DFT results

Au$_{3}$O$_{4}$ (0 1 0) [P2$_{1}$/c] (13.6 Å thick) was studied in HSEsol (remark: doubtful: it includes the strain energy of another functional's geometry), where its surface energy equals 0.9 J/m2.
Within r²SCAN, the (100) surface of Cd2ZnSeTe2 [I-4m2] (6.6 Å film) is found to have a surface energy of 0.3 J/m2.